In2 Sc1 Se4 (space group R-3m) by r2SCAN+rVV10 → colour CIELAB (L*) 50, colour CIELAB (a*) 2, colour CIELAB (b*) -15, colour CIELAB (C*) 15